Computed values

With r2SCAN+SOC, we obtain for neutral V$_\text{Th}$ in trigonal ThPtAl in P31m (54 atoms per supercell) a density of states within about 0.4 eV of the Fermi level of 0.481 states/eV per atom.
With TPSS, we obtain for neutral V$_\text{Zn}$ (next to 4 Rh, 3 Si and 4 Zn) in trigonal MgRh$_2$Zn$_3$Si$_2$ in P3m1 (32 atoms per supercell) a density of states within about 0.4 eV of the Fermi level of 0.322 states/eV per atom.
Calculations on Al substituting for Zn (12-fold site) in Hf3Zn3N in Fd-3m (1 in 12) with OFR2 yield a density of states within about 0.4 eV of the Fermi level of 0.567 states/eV per atom.
With r2SCAN+D3(BJ), we obtain for a 2D form of monoclinic HfZr$_2$TiS$_8$ in P2 (layer number N = 1) a cleavage energy of 0.35 J/m2.